{"compound": "tantalum disilicide (TaSi2)", "space_group": "P6222", "system": "Ca diffusion by exchange with a vacancy, substitutional on the Si site, paired with V_Si", "method": "DFT-r2SCAN", "net atomic charge of Ca from Bader analysis, lowest-energy state [e]": 1.10, "magnetic moment of Ca in the lowest-energy state [μB]": 0, "relaxation volume in the lowest-energy state [Å^3]": 9.5, "closest Ca-Ta contact in the lowest-energy structure [Å]": 2.63, "closest Ca-Si contact in the lowest-energy structure [Å]": 2.74}
{"compound": "one Ca atom on free-standing monolayer 1H-MoSe2 with a vacancy of one Mo and three of its Se neighbours (cut from the upper face)", "system": "where it lands from above", "method": "r2SCAN+rVV10", "net atomic charge of Ca from Bader analysis [e]": 1.41, "atomic moment of calcium by Hirshfeld analysis [μB]": 0.00, "spin moment of the whole cell (N↑ − N↓) [μB]": 0.0, "nearest-neighbour Ca–Se distance [Å]": 2.71, "nearest-neighbour Ca–Mo distance [Å]": 3.13}
{"compound": "α-calcium fluoride", "system": "defect pair of an O substitutional on F and interstitial F (O_F–F_i), charge 0, atom: Ca with 7 F at 2.29 to 2.34 Å and 1 O at 2.67 Å, 2.7 Å from the defect", "method": "DFT-r2SCAN", "remark": "the ground state's spin is unsure", "QTAIM atomic charge of Ca in the ground state [e]": 1.69, "Δq_Bader(Ca) relative to the pristine bulk [e]": 0.00}
{"compound": "RuAl", "space_group": "Pm-3m", "system": "Ca migration by the vacancy mechanism, on Ru's site, paired with a vacancy of Ru", "method": "DFT-r2SCAN", "net atomic charge of Ca from Bader analysis, lowest-energy state [e]": 1.15, "magnetic moment of Ca in the lowest-energy state [μB]": 0, "relaxation volume in the lowest-energy state [Å^3]": 12.7, "closest Ca-Al contact in the lowest-energy structure [Å]": 2.77, "closest Ca-Ru contact in the lowest-energy structure [Å]": 2.92}